Compound	Space group	Functional	Result
V2MoRu	Fm-3m	r2SCAN	average net Bader charge per V atom 0.93 e; average net Bader charge per Mo atom -0.40 e; average net Bader charge per Ru atom -1.45 e
K3Ag2PbF9	P-3m1	r2SCAN	average net Bader charge per K atom 0.91 e; average net Bader charge per Ag atom 1.05 e; average net Bader charge per Pb atom 1.94 e; average net Bader charge per F atom -0.75 e
PaSnBr6	C2/m	r²SCAN+rVV10	average net Bader charge per Pa atom 2.31 e; average net Bader charge per Sn atom 1.24 e; average net Bader charge per Br atom -0.59 e
Ca3Mn3(AsO4)4	P21/c	r²SCAN+U	average net Bader charge per Ca atom 1.67 e; average net Bader charge per Mn atom 1.56 e; average net Bader charge per As atom 2.81 e; average net Bader charge per O atom -1.31 e
Ba4Y2Cu6O13	Fmmm	r²SCAN+U	average net Bader charge per Ba atom 1.55 e; average net Bader charge per Y atom 2.24 e; average net Bader charge per Cu atom 1.01 e; average net Bader charge per O atom -1.29 e
Ba4BiS2	Cmcm	r²SCAN+rVV10	average net Bader charge per Ba atom 1.26 e; average net Bader charge per Bi atom -1.85 e; average net Bader charge per S atom -1.50 e
TmAsS	Pnma	r2SCAN	average net Bader charge per Tm atom 1.89 e; average net Bader charge per As atom -0.55 e; average net Bader charge per S atom -1.34 e
InWO2	C2/m	r²SCAN+U	average net Bader charge per In atom 0.61 e; average net Bader charge per W atom 2.03 e; average net Bader charge per O atom -1.32 e
Rb6AgI5	C2/m	r²SCAN+rVV10	average net Bader charge per Rb atom 0.81 e; average net Bader charge per Ag atom -0.74 e; average net Bader charge per I atom -0.83 e
CO2	R-3c	r²SCAN+rVV10	average net Bader charge per C atom 2.39 e; average net Bader charge per O atom -1.19 e
La2HfO5	Pnma	r2SCAN	average net Bader charge per La atom 2.15 e; average net Bader charge per Hf atom 2.68 e; average net Bader charge per O atom -1.39 e
V3Mn	Pm-3n	r2SCAN	average net Bader charge per V atom 0.36 e; average net Bader charge per Mn atom -1.08 e
Sr6ZnOs2O12	C2/m	r2SCAN	average net Bader charge per Sr atom 1.60 e; average net Bader charge per Zn atom 1.38 e; average net Bader charge per Os atom 2.29 e; average net Bader charge per O atom -1.30 e
Ag2Zn9Ga	P4/mmm	r2SCAN	average net Bader charge per Ag atom -0.36 e; average net Bader charge per Zn atom 0.09 e; average net Bader charge per Ga atom -0.14 e
BaAg2Al	P6_3/mmc	r2SCAN	average net Bader charge per Ba atom 1.25 e; average net Bader charge per Ag atom -0.97 e; average net Bader charge per Al atom 0.70 e
Nb2O3	R-3	r2SCAN	average net Bader charge per Nb atom 1.90 e; average net Bader charge per O atom -1.27 e
Hf10CuSb5	I422	r2SCAN	average net Bader charge per Hf atom 0.97 e; average net Bader charge per Cu atom -1.33 e; average net Bader charge per Sb atom -1.68 e
Sc4Ni3Zn	P4/mmm	r2SCAN	average net Bader charge per Sc atom 1.48 e; average net Bader charge per Ni atom -1.57 e; average net Bader charge per Zn atom -1.21 e
Ti2RhIrSb2	Pm	r2SCAN	average net Bader charge per Ti atom 1.49 e; average net Bader charge per Rh atom -1.33 e; average net Bader charge per Ir atom -1.68 e; average net Bader charge per Sb atom 0.01 e
KAc2I7	Cmmm	r²SCAN+rVV10	average net Bader charge per K atom 0.93 e; average net Bader charge per Ac atom 2.05 e; average net Bader charge per I atom -0.72 e
Ti2Sn	I4/mmm	r2SCAN	average net Bader charge per Ti atom 0.63 e; average net Bader charge per Sn atom -1.26 e
C21H16O2S	P1	r²SCAN+rVV10	average net Bader charge per C atom 0.06 e; average net Bader charge per H atom 0.06 e; average net Bader charge per O atom -1.16 e; average net Bader charge per S atom 0.06 e
Ba8Pd2Pt	C2/m	r2SCAN	average net Bader charge per Ba atom 0.71 e; average net Bader charge per Pd atom -1.86 e; average net Bader charge per Pt atom -1.98 e
ZrRuRhPt	Pmmm	r2SCAN	average net Bader charge per Zr atom 1.77 e; average net Bader charge per Ru atom -0.31 e; average net Bader charge per Rh atom -0.49 e; average net Bader charge per Pt atom -0.97 e